Simulation summary

Formula & Space group & Functional & Result \\
\hline
ScTiZn₆ & P-6m2 & DFT (r2SCAN) & ρ × λ (worst axis) 19.1 ×10⁻¹⁶ Ω m² \\
CuAl₂Se₃S & P1 & DFT (r2SCAN) & Bader partial charge averaged over Cu sites 0.58 e; Bader partial charge averaged over Al sites 2.25 e; Bader partial charge averaged over Se sites -1.22 e; Bader partial charge averaged over S sites -1.40 e \\
RbKCl₂ & R-3m & hybrid DFT (HSE06) & calculated bandgap energy 6.45 eV \\
NiGa₃ & Cmcm & DFT (r2SCAN) & absorptive part of the interband relative permittivity at 0.5 eV 44; absorptive part of the interband relative permittivity at 0.75 eV 49; absorptive part of the interband relative permittivity at 1 eV 48; absorptive part of the interband relative permittivity at 1.25 eV 50; absorptive part of the interband relative permittivity at 1.5 eV 42; absorptive part of the interband relative permittivity at 2 eV 35 \\
Ca₄RhAg & P4/mmm & DFT (r2SCAN) & principal EFG component V_zz at the Ca site -0.88 ×10²¹ V/m²; η of the EFG at Ca 0.72; Ca quadrupolar coupling magnitude 0.868 MHz; max. NQR freq. (Ca) 0.176 MHz; principal EFG component V_zz at the Rh site -0.65 ×10²¹ V/m²; η of the EFG at Rh 0.00 \\
Gd₃CuAl₃Ge₂ & P-62m & DFT (r2SCAN) & formation energy -0.69 eV/atom \\
Ca₂Ni₄ZnSb₃ & P-4m2 & DFT (r2SCAN) & L* value 76; CIELAB a* -2; b* value 13; CIELAB chroma C* 13 \\
Ba2Zr6PCl17 & I4/m & r2SCAN+rVV10 & Ba 5p electron count per atom (filled states) 5.8; centroid of the occupied Ba 5p PDOS (E_VBM = 0) -15.09 eV; Zr 4d electron count per atom (filled states) 2.7; centroid of the occupied Zr 4d PDOS (E_VBM = 0) -4.46 eV; P 3p electron count per atom (filled states) 3.4; centroid of the occupied P 3p PDOS (E_VBM = 0) -5.62 eV \\